* amorphous SiO$_2$ surface bearing 4.1 OH groups per nm², MoO2Cl2 adsorbed on a full inhibitor layer of pivalic acid (bound by tBuCOOH + OH* → C5H9O2* + H2O; 2.8 per nm²), 1.45 nm² supercell: HSE06-D3(BJ)//r2SCAN+rVV10 (remark: not checked against measurements; one patch of a glass that a learned potential made; the slab has a lower form) molecular adsorption energy (negative if bound) -0.70 eV
* bare Ru(0001), MoCl5 adsorbed on a full inhibitor layer of (dimethylamino)trimethylsilane (bound by SiMe3(NMe2) → SiC5H14N* + ½ H2; 1.9 per nm²), 1.57 nm² cell: rev-vdW-DF2//r2SCAN+rVV10 (remark: not checked against measurements; the inhibitors move aside, over an unknown barrier) molecular adsorption energy (negative if bound) -4.51 eV